DFT results

Compound & Space group & Case & Theory & Remark & Electron affinity [eV] \\
\hline
MgZn2O3 & P-3m1 & (11-20) surface, 7.5 Å film & DFT-HSE06 & - & 3.6 \\
Rb$_2$CdF$_2$Cl$_2$(1 0 0) surface & #139 & 11.4 Å thick film & DFT-r2SCAN & - & 2.1 \\
MgCd$_4$O$_5$ & - & thin film exposing the (001) face, approximately 9 Å thick & DFT-HSE06 & doubtful: this k-mesh is coarse for a metal & 3.9 \\
PdSeO$_3$ & - & two-dimensional crystal & HISS & - & 3.4 \\
InGaTe$_3$(0 1 0) surface & #14 & 8.1 Å thick film & HSEsol+SOC & - & 4.1 \\
β-OsP$_4$(0 0 1) surface & - & 18.7 Å thick film & HISS & - & 4.3 \\
Ga$_4$TeS$_3$ & #8 & two-dimensional crystal, 1-layer-thick film & DFT (LDA) & doubtful & 3.9 \\
Ga$_3$SeS$_2$ & #8 & two-dimensional crystal, 2L & HISS & doubtful & 3.3 \\
GeO & #29 & two-dimensional crystal, 1-layer-thick film & DFT-HSE06 & - & 2.2 \\
Pb$_3$SnSe$_4$(1 0 0) surface & #139 & 15.2 Å thick film & r2SCAN+rVV10 & - & 3.7 \\
KBr$_3$(10-10) surface & #166 & 10.7 Å thick film & DFT-HSE06 & - & 3.8 \\
AgInS$_2$(1 0 0) surface & #33 & 14.0 Å thick film & DFT-HSE06 & - & 4.6 \\